First-principles data

compound & symmetry & case & functional & WF [eV] \\
\hline
V$_{2}$W & P$\bar{3}$m1, no. 164 & (21$\bar{3}$0)-oriented surface & r2SCAN & 4.51 \\
Ba$_{2}$Pd$_{9}$Hg & P$\bar{6}$m2, no. 187 & (11$\bar{2}$2)-oriented surface & r²SCAN+rVV10 & 3.98 \\
Hf2Zr3TaC3N3 & P2/m & (31-1) surface & PBEsol & 2.92 \\
La2Sn & I4/mmm & (001) surface & r²SCAN+rVV10 & 3.04 \\
V3Ga2N & P4132 & (110) surface & r2SCAN & 4.39 \\
V3Re4Al & I4/mmm & (105) surface & r2SCAN & 4.35 \\
Y$_{2}$Rh$_{2}$Si & C2/c, no. 15 & (021)-oriented surface & r2SCAN & 3.54 \\
Cu$_{2}$Au$_{5}$ & C2/c, no. 15 & (201)-oriented surface & r2SCAN & 5.08 \\